HfO2: monoclinic HfO2 with 1 C, 1 F and 3 H added, and 1 O removed, structure aae56d by PBEsol → ΔE vs. initial structure -2.51 eV
WS2: monolayer WS2 with 3 W removed, structure 1f5eae by PBEsol → ΔE vs. initial structure -0.39 eV